{"formula": "triclinic Ca₂MnSbO₆", "sg": "P-1, No. 2", "xc": "r²SCAN", "D_calc [g cm⁻³]": 5.01, "energy above the lowest-energy combination of other phases [meV per atom]": 3, "cohesive energy per atom [eV per atom]": 5.19}
{"formula": "Ba3MoO6", "sg": "P21/c", "xc": "r²SCAN", "D_calc [g cm⁻³]": 5.94, "energy above the lowest-energy combination of other phases [meV per atom]": 23, "cohesive energy per atom [eV per atom]": 5.67}
{"formula": "In2HfF6", "sg": "P-3m1", "xc": "PBE", "D_calc [g cm⁻³]": 3.88, "energy above the lowest-energy combination of other phases [meV per atom]": -55, "cohesive energy per atom [eV per atom]": 4.87}
{"formula": "monoclinic BaCu₂Cl₆", "sg": "P2₁, No. 4", "xc": "r2SCAN+rVV10", "D_calc [g cm⁻³]": 3.35, "energy above the lowest-energy combination of other phases [meV per atom]": 67, "cohesive energy per atom [eV per atom]": 3.52}
{"formula": "tetragonal Sr₄Bi₂O", "sg": "I4/mmm, No. 139", "xc": "PBE", "D_calc [g cm⁻³]": 5.79, "energy above the lowest-energy combination of other phases [meV per atom]": -66, "cohesive energy per atom [eV per atom]": 3.57}
{"formula": "trigonal YHfSbO₆", "sg": "P-31c, No. 163", "xc": "PBE", "D_calc [g cm⁻³]": 6.59, "cohesive energy per atom [eV per atom]": 6.23}
{"formula": "hexagonal strontium hydroxychloride", "sg": "P6₃mc, No. 186", "xc": "r2SCAN+rVV10", "D_calc [g cm⁻³]": 3.23, "energy above the lowest-energy combination of other phases [meV per atom]": 35, "cohesive energy per atom [eV per atom]": 4.47}
{"formula": "Mo2SeI2", "sg": "P1", "case": "no spin", "xc": "r²SCAN", "D_calc [g cm⁻³]": 6.04, "cohesive energy per atom [eV per atom]": 3.77}
{"formula": "Na2Li2Sn3S8", "sg": "P-4", "xc": "r²SCAN", "D_calc [g cm⁻³]": 2.99, "energy above the lowest-energy combination of other phases [meV per atom]": 38, "cohesive energy per atom [eV per atom]": 3.48}
{"formula": "tetragonal CsMn₂F₆", "sg": "I-4m2, No. 119", "xc": "r2SCAN+U", "D_calc [g cm⁻³]": 4.15, "energy above the lowest-energy combination of other phases [meV per atom]": 88}
{"formula": "hexagonal MgV₂O₃", "sg": "P6₃/mmc, No. 194", "xc": "r2SCAN+U", "D_calc [g cm⁻³]": 4.92, "energy above the lowest-energy combination of other phases [meV per atom]": 16}
{"formula": "cubic GdLuNi₄", "sg": "F-43m, No. 216", "xc": "r²SCAN", "D_calc [g cm⁻³]": 10.64, "energy above the lowest-energy combination of other phases [meV per atom]": 5, "cohesive energy per atom [eV per atom]": 4.89, "density of states at the Fermi level [per eV per atom]": 0.37}
{"formula": "monoclinic CaPb₂TeO₆", "sg": "P2₁/c, No. 14", "xc": "r²SCAN", "D_calc [g cm⁻³]": 7.90, "energy above the lowest-energy combination of other phases [meV per atom]": 10, "cohesive energy per atom [eV per atom]": 4.42, "experiment": "CaPb2TeO6 (monoclinic): density = 7.888 g/cm³ (X-ray density)"}
{"formula": "rhombohedral sodium hexabromoplatinate(IV)", "sg": "R-3, No. 148", "xc": "r2SCAN+rVV10", "D_calc [g cm⁻³]": 4.84, "cohesive energy per atom [eV per atom]": 2.92}
{"formula": "tetragonal Cs₂AlClF₄", "sg": "I4/mcm, No. 140", "xc": "r²SCAN", "D_calc [g cm⁻³]": 2.84, "energy above the lowest-energy combination of other phases [meV per atom]": 132, "cohesive energy per atom [eV per atom]": 4.39}
{"formula": "monoclinic LiZnF₃", "sg": "Cm, No. 8", "xc": "PBEsol", "D_calc [g cm⁻³]": 3.97}